Simulation summary

When cubic CsTcBr3 (Pm-3m, cubic) is calculated with HSE06 hybrid DFT, the net magnetic moment μ is 0.00 μB per atom.
We ran DFT (PBEsol) on monoclinic LuYO3 (Cm, monoclinic) (compare: mixture) and found that its V0 (PBEsol) is 13.10 Å³/atom and its E_f (PBEsol) is -3.606 eV atom⁻¹.
We ran r2SCAN+rVV10 on orthorhombic MnInO3 (Pnma, orthorhombic) and found that its current spin polarization along the optimal direction is 0.0 %, its max. AM spin splitting is 0.00 eV, its mean altermagnetic spin-splitting energy ⟨ΔE⟩ is 0.000 eV and its stabilization energy of the best altermagnetic state over the best non-altermagnetic state is -60.2 meV per magnetic atom.
When monoclinic RbAlSb2 (Cm, monoclinic) is calculated with HSE06 hybrid DFT, the calculated direct gap Eg^dir is 1.83 eV.
Measurements on GeO2 (hexagonal, P3121) find a formation enthalpy of -551 kJ/mol (298 K). We ran r2SCAN meta-GGA on alpha-PbO2-type GeO2 (Pbcn) and found that its formation energy from the elements is -1.78 eV atom⁻¹.
We ran r2SCAN meta-GGA on K2CuFe(CN)6 (P-1) and found that its formation energy from the elements is -0.05 eV atom⁻¹.
We ran DFT (PBE) on monoclinic CdFe2F6 (C2/m, monoclinic) and found that its largest atom-resolved magnetic moment is 3.42 μB, its μ_0M_s is 0.00 T and its energy change from FM to the most stable non-FM ordering is -7 meV per magnetic atom.
When orthorhombic Na2AuP (Cmcm, orthorhombic) is calculated with r2SCAN meta-GGA, the mass density is 5.33 g/cm^3, the E_compound − E_competing phases is -92 meV/atom and the atomization energy per atom is 2.81 eV atom⁻¹.